First-principles data

3R-TaS₂, +1% [1-100] uniaxial strain by r²SCAN+D3(BJ) -> mean transverse normal strain -0.206 %